First-principles data

We ran DFT (PBEsol) on orthorhombic Ti3N2O3 (Cmcm) and found that its lowest zone-center optical phonon frequency (negative if imaginary) is 128.0 cm-1, its orientationally averaged electronic relative permittivity εr,∞ is 8.658 and its zero-frequency electronic refractive index (directional average) is 2.942.
We ran DFT (PBEsol) on beta-NbNO and found that its lowest zone-center optical phonon frequency (negative if imaginary) is 154.9 cm-1, its orientationally averaged electronic relative permittivity εr,∞ is 10.67 and its zero-frequency electronic refractive index (directional average) is 3.266.